Computed values

| Crystal | Symmetry | Method | Elastic stiffness constant C11 [GPa] | Elastic stiffness constant C12 [GPa] | Elastic stiffness constant C13 [GPa] | Elastic stiffness constant C33 [GPa] | Elastic stiffness constant C44 [GPa] | Elastic stiffness constant C14 [GPa] |
|---|---|---|---|---|---|---|---|---|
| Ba3Er4O9 | R32 | r2SCAN | 203 | 87.9 | 60.1 | 227 | 44.2 | -5.7 |